Calculated properties

We ran HISS on nitrogen substituting for oxygen near the interface of amorphous HfO2 on amorphous InGaZn4O7 (0.2 Å into the amorphous InGaZn4O7 from interface 2, at a site bonded to 2 Hf + 1 Zn) (remark: one site in one model; the glass itself may hold the carrier; includes a wider rearrangement of the stack; not converged with the cell's size; the same calculation in HSE06 missed its lab check) and found that its Fermi level above the amorphous InGaZn4O7 VBM at which charge states +4 and +3 have equal formation energy is 2.58 eV and its Fermi level above the amorphous InGaZn4O7 VBM at which charge states +3 and +1 have equal formation energy is 2.99 eV.